Within DFT (r2SCAN), RhLa2Si3 (space group P6/mmm) is found to have a rigidity modulus of 60.0 GPa, a modulus of elasticity of 150 GPa, a Poisson's ratio of 0.25, a ρ of 5.93 g/cc, a modulus of hydrostatic compression of 97.8 GPa and an elastic anisotropy (universal index) of 0.19.